{"formula": "K3Na3Cd3Sn2PbS12", "sg": "C2", "xc": "MS2", "remark": "doubtful: it includes the strain energy of another functional's geometry", "formation enthalpy [eV atom⁻¹]": -0.85}